r2SCAN+rVV10 predicts that TaAs2(20-1) (C2/m) on a ScPd3(110) (Pm-3m) substrate has a work of separation of 2.74 J/m², a shortest distance across of 2.32 Å and a contact potential of 0.887 eV.

r2SCAN+rVV10 predicts that HfMo2(100) (Fd-3m) on a BaSrTi2O6(100) (I4mm) [perovskite (110)] substrate (remark: this method failed a lab check: work of separation) has a work of separation of 2.34 J/m².

r2SCAN+rVV10 gives HfRu(110) (Pm-3m) on a ZnS(110) (F-43m) substrate (remark: this method failed a lab check: work of separation) a work of separation of 2.19 J/m².

r2SCAN+rVV10 with HSE06 band edges gives Fm-3m Al(111) on R-3 In6WO12(0001) (remark: this method failed a lab check: a barrier's change between two metals on one substrate) an electron barrier of -0.236 eV and a hole barrier of 3.96 eV.

r2SCAN+rVV10 predicts that Fm-3m Pt(100) on I41/amd TiO2(112) (remark: this method failed a lab check: work of separation) has a work of separation of 1.09 J/m².

r2SCAN+rVV10 with HSE06 band edges predicts that the YPtSb(110) (F-43m)/CdTe(110) (F-43m) interface has a valence offset (film less substrate) of 1.60 eV and a conduction offset (film less substrate) of 0.949 eV.

r2SCAN+rVV10 gives Im-3m Nb(110) on Fm-3m Na2Se(111), fit 2 (remark: this method failed a lab check: work of separation) a work of separation of 0.658 J/m².

HSE06 predicts that Zn2SnS4 [I-4, no. 82] has a theoretical band gap of 2.6 eV.

a dielectric-dependent hybrid+SOC predicts that the β-(AlxGa1−x)2O3 (x = 0.125)/β-(InxGa1−x)2O3 (x = 0.125) heterojunction, strained to β-In0.25Ga1.75O3 (010) (remark: this method failed a lab check: barrier for holes) has a hole barrier from the first layer into the second of 0.104 eV.

r2SCAN+rVV10 with HSE06 band edges predicts that Au(001) bonded to corundum-type Al2O3(11−20) has an electron barrier of 3.78 eV. In the lab, Au on Al2O3 (amorphous) shows a Schottky barrier for electrons of 4.1 eV (ALD film on (100) Si, not crystallized, internal photoemission).

r2SCAN+rVV10 with HSE06 band edges predicts that the 2D heterostructure ScOBr/SiH has an electron barrier from the lower sheet into the upper of -0.644 eV.

r2SCAN+rVV10 gives Ni2CrS4 [Imma, no. 74] a density of 4.50 g/cm³, an energy above competing phases of 20 meV/atom, a cohesive energy of 4.38 eV/atom and a states at Fermi level of 0.36 per eV per atom.

r2SCAN+rVV10 with HSE06 band edges gives the InP(110) (F-43m)/Ba3P4(110) (Fdd2) interface a valence offset (film less substrate) of -0.717 eV and a conduction offset (film less substrate) of -0.405 eV.

r2SCAN with hybrid band edges gives an a-Ti0.7Ta0.3O2.15/4H-SiC gate stack (remark: a learned potential made the glass; this method failed a lab check: barrier for electrons) an electron barrier of -0.268 eV.

r2SCAN+rVV10 predicts that CoSi(100) (P213) on a Sr3Ti2O7(001) (I4/mmm) substrate (remark: this method failed a lab check: work of separation) has a work of separation of 1.06 J/m².

r2SCAN+rVV10 gives Ni(110) (Fm-3m) on a CsCl(110) (Pm-3m) substrate, coincidence cell 2 a shortest distance across of 2.48 Å and an interface dipole of 2.21 eV.

HSE06+SOC predicts that AlAs0.5625P0.4375/In0.5625Al0.0625Ga0.375P on GaAs(001) has an electron barrier from the first layer into the second of 0.204 eV, a hole barrier from the first layer into the second of -0.206 eV, a theoretical first layer's gap of 1.91 eV and a theoretical second layer's gap of 1.91 eV.

r2SCAN+rVV10 predicts that FeP2(010) (Pnnm) on a CdCN2(01-12) (R-3m) substrate has a work of separation of 0.472 J/m², a shortest distance across of 1.70 Å and an interface dipole of 1.12 eV.

r2SCAN+rVV10 predicts that YB12(111) (Fm-3m) on a LaRh2(111) (Fd-3m) substrate has a work of separation of 4.43 J/m², a shortest distance across of 2.33 Å and a contact potential of 2.81 eV.

r2SCAN+rVV10 with HSE06 band edges gives the LaYO3(100) (Pnma)/Ar(110) (Fm-3m) interface a valence offset (film less substrate) of 4.87 eV and a conduction offset (film less substrate) of 0.812 eV.

r2SCAN+rVV10 predicts that SrSnO3(010) (Pnma) on a KNbO3(010) (Amm2) substrate, coincidence cell 4 has a work of separation of 1.41 J/m², a shortest distance across of 1.96 Å and an interface dipole of -1.06 eV.

r2SCAN+rVV10 predicts that RbCl(110) (Fm-3m) on a CaZn2P2(10-11) (P-3m1) substrate has a work of separation of 0.412 J/m², a shortest distance across of 2.52 Å and an interface dipole of -1.32 eV.

r2SCAN+rVV10 gives Fm-3m GeTe(100) on Ia-3 AgSbF6(100) a work of separation of 0.609 J/m², a shortest distance across of 2.69 Å and an interface dipole of -1.14 eV.

r2SCAN+rVV10 predicts that MgTe(10-10) (P63mc) on a CaF2(111) (Fm-3m) substrate has a work of separation of 0.477 J/m², a shortest distance across of 1.91 Å and an interface dipole of 1.32 eV.